DFT results

hybrid DFT (HSE06) run on interstitial Ti inside the layer in free-standing monolayer 2H-MoSe2 (remark: the same atoms are lower as another defect; such values missed their lab check) finished: (+/0) thermodynamic transition level above the valence band edge = 0.11 eV, (+/0) thermodynamic transition level below the conduction band edge = 1.87 eV, vacuum-referenced (+1/0) charge transition level = -5.62 eV, (0/−) thermodynamic transition level above the valence band edge = 1.76 eV, (0/−) thermodynamic transition level below the conduction band edge = 0.21 eV, vacuum-referenced (0/-1) charge transition level = -3.96 eV
DFT (r2SCAN) run on monoclinic hafnium dioxide (P21/c), Hf-site W, net magnetization 1 μB (q = +1), 2 μB (q = 0) (remark: this method missed its lab check) finished: (+/0) thermodynamic transition level above the valence band edge = 2.80 eV, (+/0) thermodynamic transition level below the conduction band edge = 1.79 eV
DFT (r2SCAN) run on elemental silicon, interstitial C, lowest-energy structure taken separately for each charge finished: (0/−) thermodynamic transition level above the valence band edge = 0.69 eV, shift per unit pressure of the (0/-1) defect level measured from the valence band edge, ET − EV = -12 meV/GPa, rate of change with pressure of EC − ET for the (0/-1) level = -6 meV/GPa; vs experiment: Si (Fd-3m): defect level above the valence band 1 eV (for C, acceptor (0/-), interstitial)
DFT (r2SCAN) run on O interstitial in amorphous In-Zn-O (In:Zn = 5:1), peroxo site, q = 0 geometry: d(O–Zn) = 1.95 Å, d(O–In) = 2.36 Å, d(O′–Zn) = 2.12 Å, d(O′–In) = 2.15 Å (remark: a learned potential made the glass; not checked against measurements, and a related check on crystals missed; one site in one model) finished: (0/2−) thermodynamic transition level above the valence band edge = 0.63 eV
r²SCAN with HSE06 band edges run on hafnium(IV) silicate (I41/amd), O-site Cl (remark: the host's gap may be too narrow; the carriers probably lie mostly on the host's atoms; this method missed its lab check) finished: (+/−) thermodynamic transition level above the valence band edge = 5.04 eV, (+/−) thermodynamic transition level below the conduction band edge = 2.20 eV
hybrid DFT (HSE06) run on an adatom of F on free-standing monolayer 1T-HfS2 (remark: a shallow level, mostly set by the cell's size; depends on the cell's size; one charge is never the lowest in HSE06 (negative U); such values missed their lab check) finished: (0/−) thermodynamic transition level above the valence band edge = 0.26 eV, (0/−) thermodynamic transition level below the conduction band edge = 1.92 eV, vacuum-referenced (0/-1) charge transition level = -6.79 eV
hybrid DFT (HSE06) run on MgO (Fm-3m), C on O's site (remark: a charge may not be stable; an unsure finite-size correction; the carriers may be the host's own; the host's gap may be too narrow) finished: (6+/4+) thermodynamic transition level above the valence band edge = 0.14 eV, (6+/4+) thermodynamic transition level below the conduction band edge = 6.40 eV
r²SCAN+rVV10 + spin-orbit coupling run on an adatom of O on free-standing monolayer 1T-ZrS2 (remark: the same atoms are lower as another defect; such values missed their lab check) finished: (+/0) thermodynamic transition level above the valence band edge = -0.06 eV, (+/0) thermodynamic transition level below the conduction band edge = 1.55 eV, vacuum-referenced (+1/0) charge transition level = -6.82 eV, (0/2−) thermodynamic transition level above the valence band edge = 1.67 eV, (0/2−) thermodynamic transition level below the conduction band edge = -0.17 eV, vacuum-referenced (0/-2) charge transition level = -5.09 eV